Calculated properties

rev-vdW-DF2 run on N2O on the (110) surface of molybdenum precovered with 1.8 CH2CHCHCH2 species per nm², periodic surface cell of 1.12 square nanometres (remark: the layer rearranges into a higher form than its reference, and a lower one may exist; an adsorbed state may be short-lived; it may split as it lands; the layer has a lower arrangement that the search missed) finished: smallest bond length between N of the adsorbate and Mo of the surface = 2.06 Å, smallest bond length between O of the adsorbate and Mo of the surface = 1.99 Å, N–N bond length in the adsorbate = 1.35 Å, intramolecular N–O bond length of the adsorbed species = 1.48 Å